Computed values

Formula & Symmetry & Functional & Real part of the refractive index for E ∥ a at 589 nm & Index of refraction along b at a wavelength of 589 nm & Real part of the refractive index for E ∥ c at 589 nm \\
\hline
Tl2CaO4 & #63 & r2SCAN shifted to the HSE06 gap & 2.56 & 2.58 & 2.80 \\